Simulation summary

formula	symmetry	theory	remark	calculated band gap [eV]	expt.
Ca₃La₂Sn₄	#14	DFT (r2SCAN)	-	0.13	-
Cs2U3RuO12	R-3m	hybrid DFT (HSE06)	-	1.91	-
Mn2GaV2Se8	Imm2	DFT (r2SCAN)	-	0.00	-
Mg₃TeO₆	#148	hybrid DFT (HSE06)	-	5.10	-
HfNbO4	Cmmm	hybrid DFT (HSE06)	-	1.51	-
Sr₂Au₆SiAs	#59	DFT (r2SCAN)	-	0.00	-
ordered InAs₀.₂₅P₀.₇₅	#38	GW (G₀W₀@r²SCAN)	-	1.12	-
Sn2SbAs	R3m	r²SCAN+rVV10	-	0.00	-
YInSe₂	#160	hybrid DFT (HSE06)	-	1.00	-
Tm2S3	Ia-3	hybrid DFT (HSE06)	4f levels left out	3.19	Tm2S3 (cubic): band gap 2.43 eV
Y2MnNi3P4	P-4m2	DFT (r2SCAN)	-	0.00	-
Ba₃HfP₃	#14	r²SCAN+rVV10	-	0.00	-
Y₄MgCo	#216	DFT (r2SCAN)	-	0.00	-
K₃Ag₂PdCl₉	#164	hybrid DFT (HSE06)	-	0.00	-
BaMnS₃	#62	DFT (r2SCAN)	-	0.60	-
Na₃TbDy₂O₆	#12	hybrid DFT (HSE06)	4f levels left out	5.82	-
TlIBr	#139	hybrid DFT (HSE06)	-	2.33	-
Li2RhOsO6	R3	hybrid DFT (HSE06)	-	0.00	-
Ni₂AlO₄	#74	hybrid DFT (HSE06)	-	0.44	-
Li₃MnSbO₆	#5	hybrid DFT (HSE06)	-	4.19	-
PbNi(SeO3)2	Cmc21	hybrid DFT (HSE06)	-	4.82	-
C₁₂H₉ClMnN₈	#2	hybrid DFT (HSE06)	-	2.20	-
Gd₂GeMoO₈	#82	hybrid DFT (HSE06)	-	3.88	-
Ga2GeTe4	I-42m	r²SCAN+rVV10	-	0.00	-
Rb₃Ca₂I₂Cl₅	#139	hybrid DFT (HSE06)	-	5.27	-
Sr₃Y(BO₃)₃	#148	GW (G₀W₀@r²SCAN)	-	7.57	-
Tb₃SiBr₃	#214	hybrid DFT (HSE06)	4f levels left out	0.00	-
Rb₂Sr₂TeO₆	#12	hybrid DFT (HSE06)	-	3.97	-
Ti2Ni2Ga	Immm	DFT (r2SCAN)	-	0.00	-
MgCoCr₄O₈	#216	hybrid DFT (HSE06)	-	4.40	-
Bi3GeS6	Cmc21	hybrid DFT (HSE06)	-	0.00	-
Te₃Se	#123	r²SCAN+rVV10	-	0.00	-